DFT results

formula, system, theory, remark, total energy with respect to the rutile phase [meV per formula unit]
anatase TiO2 co-doped with 1 Al and 1 Sb on Ti sites per 8 formula units, "most stable arrangement identified, cell fully relaxed at 0 GPa", HSE06 on r2SCAN+rVV10 geometries, the same calculation in r2SCAN+rVV10 missed its lab check; these methods wrongly put other TiO2 phases below rutile, -29.7
anatase TiO2 with 1 Dy for Ti and 1 Ta for Ti in 8 formula units, "lowest arrangement found, stress-free", HSE06 on r2SCAN+rVV10 geometries, the same calculation in r2SCAN+rVV10 missed its lab check; these methods wrongly put other TiO2 phases below rutile, -104.1
"TiO2 (anatase, 16 f.u.) with 2 of the Ti sites occupied by Er and 1 of the O sites vacant", "most stable arrangement identified, cell fully relaxed at 0 GPa", r2SCAN+rVV10, this method missed its lab check; the rutile cell can't hold a distortion that may lower it; the anatase cell is probably only metastable; these methods wrongly put other TiO2 phases below rutile, 6.9
Ti-site-substituted TiO2 of α-PbO2 type containing 3 Te per 8-formula-unit cell, "single quasirandom configuration, fully relaxed at zero pressure", DFT-LDA, the same calculation in r2SCAN+rVV10 missed its lab check; the α-PbO2-type cell is partly reconstructed; these methods wrongly put other TiO2 phases below rutile; the α-PbO2-type cell's phonons weren't tested, -17.1
"TiO2 (anatase, 12 f.u.) with 2 of the Ti sites occupied by Lu and 1 of the O sites vacant", "most stable arrangement identified, cell fully relaxed at 0 GPa", DFT (PBEsol), the same calculation in r2SCAN+rVV10 missed its lab check; the rutile cell can't hold a distortion that may lower it; these methods wrongly put other TiO2 phases below rutile, -68.3
α-PbO2-type TiO2 supercell of 8 formula units with 1 Ti replaced by Ga and another 1 by V, "most stable arrangement identified, cell fully relaxed at 0 GPa", DFT-LDA, the same calculation in r2SCAN+rVV10 missed its lab check; these methods wrongly put other TiO2 phases below rutile; the α-PbO2-type cell's phonons weren't tested, -42.0
"Sc/Cl co-substituted TiO2 (α-PbO2 type, 8 f.u., 2 Sc replacing Ti and 2 Cl replacing O)", "most stable arrangement identified, cell fully relaxed at 0 GPa", DFT (PBEsol), the same calculation in r2SCAN+rVV10 missed its lab check; the α-PbO2-type cell is partly reconstructed; these methods wrongly put other TiO2 phases below rutile; the α-PbO2-type cell's phonons weren't tested, -9.4
brookite-type TiO2 in which germanium replaces 7 of the titanium atoms in 8 formula units, "single quasirandom configuration, fully relaxed at zero pressure", HSE06 on r2SCAN+rVV10 geometries, the same calculation in r2SCAN+rVV10 missed its lab check; these methods wrongly put other TiO2 phases below rutile; the brookite cell's phonons weren't tested, 132.2
Ti-site-substituted TiO2 of α-PbO2 type containing 5 Sn per 8-formula-unit cell, "single quasirandom configuration, fully relaxed at zero pressure", DFT-LDA, the same calculation in r2SCAN+rVV10 missed its lab check; these methods wrongly put other TiO2 phases below rutile; the α-PbO2-type cell's phonons weren't tested, -13.2
anatase TiO2 co-doped with 4 Ga and 4 Sb on Ti sites per 8 formula units, "most stable arrangement identified, cell fully relaxed at 0 GPa", DFT (PBEsol), the same calculation in r2SCAN+rVV10 missed its lab check; these methods wrongly put other TiO2 phases below rutile, 191.1
α-PbO2-type TiO2 with 1 W for Ti and 2 N for O in 8 formula units, "lowest arrangement found, stress-free", r2SCAN+rVV10, this method missed its lab check; these methods wrongly put other TiO2 phases below rutile; the α-PbO2-type cell's phonons weren't tested, -23.1
anatase TiO2 co-doped with 1 Ga and 1 Ta on Ti sites per 16 formula units, "most stable arrangement identified, cell fully relaxed at 0 GPa", r2SCAN+rVV10, this method missed its lab check; these methods wrongly put other TiO2 phases below rutile, 14.9
brookite GeO2, relaxed to zero stress, r2SCAN+rVV10, this method missed its lab check; the brookite cell's phonons weren't tested, 202.8
anatase TiO2 co-doped with 2 Al and 2 Ta on Ti sites per 8 formula units, "most stable arrangement identified, cell fully relaxed at 0 GPa", DFT-LDA, the same calculation in r2SCAN+rVV10 missed its lab check; these methods wrongly put other TiO2 phases below rutile, -17.6
α-PbO2-like TiO2 with 2 Ti → In and 1 O vacancy per 8-formula-unit cell, "most stable arrangement identified, cell fully relaxed at 0 GPa", HSE06 on r2SCAN+rVV10 geometries, the same calculation in r2SCAN+rVV10 missed its lab check; the α-PbO2-type cell is partly reconstructed; these methods wrongly put other TiO2 phases below rutile; the α-PbO2-type cell's phonons weren't tested, 55.0
α-PbO2-type TiO2 with 4 Y for Ti and 2 O vacancies in 8 formula units, "lowest arrangement found, stress-free", DFT (PBEsol), the same calculation in r2SCAN+rVV10 missed its lab check; the rutile cell is probably only metastable; the α-PbO2-type cell is probably only metastable; these methods wrongly put other TiO2 phases below rutile; the α-PbO2-type cell's phonons weren't tested, -22.5